YAG (YAG) (Ia-3d, no. 230), Bi_Y, with the pure elements as reservoirs
functional: r2SCAN with HSE06 band edges
remark: not checked against measurements
formation energy with Fermi level in mid gap: 7.15 eV
most stable charge with Fermi level in mid gap: 0.00 e

a-Al2O3-coated a-InGaZnO4, Al atom (bonded to 4 O at 1.71 to 1.78 Å; 4.9 Å from the defect's centre; 0.9 Å into the amorphous Al2O3 from the interface) at an O vacancy with added H (charge +3; 2.1 Å into the amorphous InGaZnO4 from the interface) in a stack
functional: r2SCAN ΔSCF on HSE06 geometries
remark: atoms' shifts narrowly missed their lab check; one small model of the interface; includes a wider rearrangement of the stack; an unsure alignment; atoms move off their sites; the passivant doesn't stay bonded at the defect; the frozen core made Al's shifts 12% off in test molecules
core-level Al 2p binding-energy shift (relative to the mean line inside the amorphous Al2O3 without the defect): 0.32 eV